Within r²SCAN, ruthenium hopping between interstitial positions in wurtzite beryllium oxide (#186) (path: the lowest for long-range travel within one plane, charge +1) (remark: a rival form or path lies close; the supercell may bias an open shell's anisotropy; not checked against measurements) is found to have a strain derivative of the migration barrier for biaxial strain in the (001) plane (tensile positive) of -96 meV/%, a lower limit over orientations of the slope of hopping barrier versus tensile strain, uniaxial loading along [100] of -116 meV/% and a largest (most positive) strain coefficient of the migration energy among orientations, under uniaxial tension along [100] of 11 meV/%.